crystal; case; functional; remark; conduction valley offset ΔEL from the band edge (undoped host) [eV]; change with doping in the height of the L valley above the conduction band edge [eV]
GaAs (F-43m) with a substitutional bismuth concentration of 1.4×10²¹ cm⁻³ (6.25% of the arsenic sublattice); periodic dopants in charge state q = 0, undoped lattice parameters from r2SCAN, w/o SOC; TASK on r2SCAN geometries; not checked against measurements; 0.340; -0.015